compound & symmetry & case & theory & remark & result \\
\hline
4H-carborundum & - & Ti_Si-O_C associate, 4H polytype, charge -1, spin 1/2, on the hexagonal site of C and the quasi-cubic site of Si, about Cs symmetry, nucleus: Ti with 1 O at 2.04 Å, 3 C at 2.07 to 2.30 Å and 1 Si at 2.61 Å, part of the defect and with the most spin & DD-PBE0 on HSE06 geometries & not checked against measurements & quadrupole coupling eQVzz/h of ⁴⁷Ti -24.2 MHz \\
anatase (titanium(IV) oxide) & - & Cr_Ti, charge +2, spin 1, about Cs symmetry, nucleus: Ti with 6 O at 1.86 to 2.02 Å, 3.0 Å from the atom with the most spin, mean of 2 alike & DD-PBE0 on HSE06 geometries & not checked against measurements; a lower, rearranged state exists; the ground state is unsure & quadrupole coupling eQVzz/h of ⁴⁷Ti 12.1 MHz \\
monoclinic zirconium(IV) oxide & - & Ti_Zr-Ge_Zr associate, charge +1, spin 1/2, about C1 symmetry, nucleus: Ti with 7 O at 1.84 to 2.44 Å, part of the defect, 2.02 Å from the atom with the most spin & HSE06 & not checked against measurements; a lower, rearranged state exists; the sign means little, as η is near 1 & quadrupole coupling eQVzz/h of ⁴⁷Ti 25.1 MHz; field-gradient asymmetry η 0.93 \\
wurtzite aluminium nitride & P63mc & Zr_Al-Ti_Al associate, charge -1, spin 1/2, about Cs symmetry, nucleus: Ti with 4 N at 2.01 to 2.09 Å, part of the defect, 2.66 Å from the atom with the most spin & r2SCAN on HSE06 geometries & not checked against measurements; the ground state is unsure & quadrupole coupling eQVzz/h of ⁴⁷Ti -33.1 MHz \\
zinc-blende gallium monophosphide & - & Ti_Ga, charge -1, spin 1, about Td symmetry, nucleus: Ti with 4 P at 2.45 Å, part of the defect and with the most spin & PBEsol on HSE06 geometries & not checked against measurements & quadrupole coupling eQVzz/h of ⁴⁷Ti 0.00 MHz \\
tetragonal strontium titanium trioxide & I4/mcm & Hg_Ti, charge -1, spin 1/2, about C1 symmetry, nucleus: Ti with 6 O at 1.87 to 2.08 Å, 3.93 Å from the atom with the most spin & r2SCAN on HSE06 geometries & this charge is never the stable one; some of the distortion may be the host's own & quadrupole coupling eQVzz/h of ⁴⁷Ti -20.5 MHz; net spin on the atom (in its Voronoi cell) 0.014 electrons \\
ferroelectric orthorhombic hafnium(IV) oxide & - & Ti_Hf-Mg_Hf associate, charge -1, spin 1/2, about C1 symmetry, nucleus: Ti with 7 O at 1.78 to 2.52 Å, part of the defect, 3.53 Å from the atom with the most spin & PBEsol on HSE06 geometries & not checked against measurements; this charge is never the stable one; the electron may be partly the host's own; the sign means little, as η is near 1 & quadrupole coupling eQVzz/h of ⁴⁷Ti -37.4 MHz \\